- Ba8Ir2Au (C2/m): r2SCAN states at the Fermi level 0.66 per eV per atom
- Ca$_2$Pt$_2$Au (C2/c): r2SCAN states at Fermi level with spin-orbit coupling 0.30 per eV per atom
- RbNbO(AsO$_4$)Cl (P4/nmm): r2SCAN hole mass (in the ab plane) 22 m_e, hole mass (along c) 0.72 m_e
- Ti$_4$ZnN$_2$ (Cmcm): r2SCAN elastic constant (C11) 370 GPa, elastic constant (C12) 122 GPa, elastic constant (C13) 107 GPa, elastic constant (C22) 319 GPa, elastic constant (C23) 129 GPa, elastic constant (C33) 333 GPa
- Nb4Pt5Sn5 (I-4): r2SCAN electron density of states mass 1.3 m_e, effective density of conduction states at 300 K 3.8e+19 per cm³, distance to the next conduction band 0.22 eV, hole mass 2.0 m_e, hole density of states mass 5.8 m_e, effective density of valence states at 300 K 3.5e+20 per cm³
- Zr4NbAl3 (C2/m): r2SCAN formation energy -0.37 eV per atom
- Ir$_2$In$_2$Ga (Immm): r2SCAN quadrupole coupling size (Ga) 84.2 MHz, highest NQR line (Ga) 44.0 MHz
- aluminum (P$\bar{6}$2m): r2SCAN mean Bader charge (Al) 0.00 e
- Sr$_2$Ni$_3$RhSn$_4$ (P$\bar{4}$m2): r2SCAN plasma frequency 4.10 eV, rms Fermi velocity 4.66 ×10⁵ m/s, resistivity times mean free path 14.3 ×10⁻¹⁶ Ω m², lowest plasma frequency 2.93 eV, highest plasma frequency 4.58 eV, resistivity times mean free path along best axis 11.1 ×10⁻¹⁶ Ω m²
- Rb$_2$CoBr$_2$F$_2$ (C2/m): r2SCAN+U+rVV10 mean Bader charge (Rb) 0.87 e, mean Bader charge (Co) 1.33 e, mean Bader charge (Br) -0.72 e, mean Bader charge (F) -0.82 e
- Tl$_2$AgCuCl$_6$ (I4/mmm): r2SCAN+rVV10 states at Fermi level with spin-orbit coupling 0.21 per eV per atom
- MnV2O6 (C2/m): r2SCAN+U site moments (Mn) 4.10 μB, site moments (V) 0.13 μB
- Sr$_3$BiV$_3$O$_{12}$ (C2/m): r2SCAN shifted to the HSE06 gap + spin-orbit coupling refractive index at 589 nm (at 10° from a) 2.13, refractive index at 589 nm (along b) 2.16, refractive index at 589 nm (at 37° from c) 2.18
- ZrCuIn (P$\bar{6}$2m): r2SCAN absorption of a small sphere in water (400 to 700 nm) 15 μm²/μm³, absorption of a small sphere in water (700 to 1350 nm) 4.6 μm²/μm³
- scandium tellurate (P321): r2SCAN electrons per atom (filled shells, O 2p) 5.0, band centre from the valence band top (filled shells, O 2p) -2.05 eV
- BaPd$_3$Si$_2$ (P6/mmm): r2SCAN interband ε2 (0.5 eV) 40, interband ε2 (0.75 eV) 50, interband ε2 (1 eV) 27, interband ε2 (1.25 eV) 14, interband ε2 (1.5 eV) 11, interband ε2 (2 eV) 12
- Pu3SeI7 (P3m1): r2SCAN+rVV10 field gradient Vzz (Se) 3.04 ×10²¹ V/m², field gradient's asymmetry (Se) 0.00
- FrCoTiOF5 (Imma): r2SCAN+U shifted to the HSE06 gap refractive index at 589 nm (along a) 1.94, refractive index at 589 nm (along b) 1.65, refractive index at 589 nm (along c) 1.65
- EuTi(BO$_3$)$_2$ (R$\bar{3}$): r2SCAN quadrupole coupling size (Ti) 2.15 MHz, highest NQR line (Ti) 0.461 MHz, field gradient Vzz (B) 2.73 ×10²¹ V/m², field gradient's asymmetry (B) 0.00, quadrupole coupling size (B) 2.68 MHz, highest NQR line (B) 1.34 MHz
- Mn$_2$Pt$_9$Bi (P4/mmm): r2SCAN nearest neighbours (Mn–Pt) 2.75 Å, nearest neighbours (Pt–Pt) 2.75 Å, nearest neighbours (Pt–Bi) 2.80 Å
- Ag$_2$ZnGa$_5$ (C2/m): r2SCAN colour CIELAB (L*) 92, colour CIELAB (a*) 0.00, colour CIELAB (b*) 0.00, colour CIELAB (C*) 0.00
- Zr$_2$Ta$_4$Sn$_3$C$_3$ (C2/c): r2SCAN nearest neighbours (Ta–C) 2.18 Å, nearest neighbours (Zr–C) 2.31 Å, nearest neighbours (Ta–Sn) 2.99 Å
- Pd$_2$Te$_3$ (Cmcm): r2SCAN+rVV10 volume 28.0 Å³ per atom
- CaRhSn (Pnma): r2SCAN permittivity at 633 nm (ε1) -6.8, permittivity at 633 nm (ε2) 11